Crystal & Space group & System & Theory & Remark & Electron affinity (EA) [eV] & expt. \\
\hline
B2NP & P3m1 & (11-20) surface, 5.8 Å film & r²SCAN & - & 4.32 & - \\
rhombohedral In2NAs & No. 160 & (11-20) face, 3.9 Å slab & GGA-PBEsol & - & 3.93 & - \\
PbCdSSe & R3m & (11-20) surface, 8.0 Å film & GGA-PBE & - & 3.32 & - \\
brookite titanium(IV) oxide & - & (010) face, 4.6 Å slab & GGA-PBE & - & 4.71 & TiO2 (phase not stated): electron affinity 4.1 eV (from conduction band minimum versus vacuum) \\
K2SiF6 & - & (110) film, about 12 Å thick, with Br for the outermost F & r²SCAN & - & 2.03 & - \\
monoclinic ordered GeS0.75Se1.25 & No. 5 & (100) face, 15.3 Å slab & PBE0@PBE & - & 3.77 & - \\
MoSSe & P-3m1 & sheet, 1 layer & DFT-LDA & doubtful & 4.56 & - \\
2H-WTe2 & P63/mmc & sheet, 1 layer & GGA-PBE & - & 3.54 & - \\
Bi3SbTe3Se3 & - & ultrathin sheet & GGA-PBE & - & 4.79 & - \\
monoclinic YScInN3 & No. 12 & (100) face, 14.7 Å slab & r²SCAN & - & 2.31 & - \\
ordered BiSbSe0.5S2.5 & - & ultrathin sheet & GGA-PBE & doubtful & 5.30 & - \\
monoclinic InAlO3 & No. 9 & (010) face, 12.1 Å slab & HSE & - & 3.98 & - \\
wurtzite copper monochloride & - & (10-10) face, 6.6 Å slab & GGA-PBE & - & 4.03 & - \\
rhombohedral ordered Si0.5Ge0.5 & No. 166 & (0001) face, slab thickness 6.5 Å, H-passivated & GGA-PBE & - & 3.50 & - \\
TiSnSe4 & Imma & (110) surface, 7.8 Å film & r²SCAN & - & 5.50 & - \\
ZnSiCS & - & (11-20)-cut slab, slab thickness of about 8 Å, indexed in the ordered cell, S atoms nearest the surface replaced with Te & rSCAN & - & 3.88 & - \\
tetragonal YZnAsO & No. 129 & (100) face, 5.9 Å slab & DFT-LDA & - & 3.12 & - \\
trigonal In3Al3SbP2As3 & No. 157 & (10-10) face, 6.2 Å slab & GGA-PBE & - & 4.28 & - \\
CaMgS2 & R-3m & (11-20) surface, 5.7 Å film & HSE06@PBE & - & 2.46 & - \\
monoclinic Hf2ZrS3Se3 & No. 8 & ultrathin sheet, 3 monolayers & r²SCAN & doubtful & 5.16 & - \\
orthorhombic AgLiS & No. 63 & (100) face, 9.0 Å slab & GGA-PBE & - & 2.90 & - \\
Ga2AlP2As & Cm & (010) surface, 3.9 Å film & PBE0@PBE & - & 3.11 & - \\
alpha-cristobalite silicon(IV) oxide & - & (100) face, 5.0 Å slab & HSE06@PBE & - & 2.27 & SiO2 (phase not stated): electron affinity 0.9 eV \\
LaCuOSe & P4/nmm & (100) surface, 6.0 Å film & r²SCAN & - & 2.11 & - \\